r2SCAN meta-GGA run on ZrCoRhIn [F-43m] finished: volume = 16.4 Å³/atom